First-principles data

When ScGaN2 in Pna21 is calculated with HSE06, with r²SCAN's spin-orbit correction, the calculated photodiode Eg is 4.55 eV.
We ran DFT (r2SCAN) on cubic OsV in Pm3̄m and found that its net magnetic moment μ is 0.37 μB/atom.
When tetragonal Ti₂Dy₂O₅S₂ in I4/mmm is calculated with r²SCAN+rVV10, the formation energy is -3.27 eV per atom.
In experiments on Ta4Ba5O15 (P-3m1), the optical gap is 4.06 eV (undoped). We ran hybrid DFT (HSE06) on trigonal Ta₄Ba₅O₁₅ in P3̄m1 and found that its calculated electronic band gap is 4.52 eV.
Measurements on Al2CdSe4 (I-4) find a density of 4.5 g/cm³ (defect chalcopyrite, 298 K). When thiogallate-type Al₂CdSe₄ is calculated with DFT (r2SCAN), the mass density is 4.39 g cm⁻³, the E_compound − E_competing phases is -24 meV/atom and the cohesive energy (E_coh) is 3.60 eV per atom.
When orthorhombic Zr₂S in Pnnm is calculated with DFT (r2SCAN), the shear modulus G is 70 GPa and the E is 179 GPa.
When stannite-type CdCu₂SiTe₄ is calculated with AMSET without the carriers' screening of phonons (r²SCAN's bands fitted to HSE06's, with spin-orbit coupling), the Fröhlich scattering fraction for holes in the impurity-free crystal at 600 K is 91 %, the thermoelectric power factor (PF) anisotropy ratio, best/worst axis, with hole doping optimized for the best axis (AMSET, T = 600 K) is 1.1, the p-type PF_max (AMSET, best axis, 600 K) is 25.0 μW/(cm K²), the σ (p = 10¹⁹ cm⁻³, 600 K, AMSET) is 96 S/cm and the AMSET carrier mobility at a p-type doping level of 10¹⁹ cm⁻³ and T = 600 K is 60 cm2/V·s.
We ran r²SCAN+U on γ-MoCuO₄ and found that its formation energy is -1.54 eV per atom.
When double perovskite Ca₃TeO₆ is calculated with Meep, on r²SCAN with the gap of HSE06, the flat-lens zone efficiency at λ = 532 nm is 18.1 %.
When CaIn in I4/mmm is calculated with r²SCAN+rVV10, the V/N is 27.8 Å³/atom.
We ran r²SCAN+rVV10 on the (100) surface of HgGa4As4Se in Imm2 and found that its surface energy γ is 0.72 J/m^2.
When monoclinic Ba₅Si₈O₂₁ in C2/c is calculated with DFT (r2SCAN), the net magnetic moment μ is 0.00 μB/atom.
When monoclinic Er₂Si₄CN₆ in P2₁/c is calculated with DFT (r2SCAN) (remark: 4f moments left out), the net magnetic moment μ is 0.00 μB/atom.
When Mg4ZnSe5 in R3m is calculated with ensemble Monte Carlo (on r²SCAN's valleys corrected by HSE06), the electron mobility parallel to the electric field (Monte Carlo) is 380 cm2/V·s and the electron ⟨v⟩ over the first 50 nm travelled at F = 100 kV/cm is 1.94 10⁷ cm/s.
We ran Boltzmann equation in r²SCAN on CuHg2GaS4 in I-4 and found that its fractional contribution of intermode tunnelling to κph at T = 300 K from the phonon Boltzmann equation in r2SCAN is 11.40 % and its r2SCAN BTE mode-averaged phonon linewidth normalized by frequency at 300 K is 3.68 %.
When rhombohedral Ru₃CoY₂ in R3̄m is calculated with DFT (r2SCAN), the largest atomic magnetic moment is 1.60 μB, the saturation magnetization is 0.09 T, the spin polarization ratio at the Fermi energy (absolute value) is 29 % and the energy advantage of parallel spin alignment over the best alternative arrangement is 29 meV per magnetic atom.